{"compound": "SiClF2* → SiClF* + F* on Si-terminated ZrSi2(021) (c < a < b)", "method": "rev-vdW-DF2", "dTS(F-Si), breaking bond [Å]": 2.25, "magnitude of the imaginary vibrational wavenumber at the saddle point, slab kept rigid [cm⁻¹]": 76, "net Bader charge of the adsorbate at the transition state [e]": -0.93, "ΔZPE‡ (forward) [eV]": -0.04}